Computed values

With HSE06, we obtain for La4AgO7 [#2] (carriers: electrons) (remark: or more, without spin-orbit coupling) an electron mass in HSE06, in the heaviest direction of 50 mₑ.
With HSE06, we obtain for PrTi6As7O24 [P1] (remark: or more, without spin-orbit coupling) an electron mass in HSE06, in the heaviest direction of 50 mₑ.
Calculations on Ba2UO5 [C2/c] with HSE06 (remark: or more) yield an electron mass in HSE06, in the heaviest direction of 50 mₑ.
Calculations on CaZr4O9 [#12] with HSE06 (remark: or more) yield an electron mass in HSE06, in the heaviest direction of 50 mₑ.
Calculations on Ruddlesden–Popper Sr3Ti2O7 [I4/mmm] with HSE06 (remark: or more) yield an electron mass in HSE06, in the heaviest direction of 50 mₑ.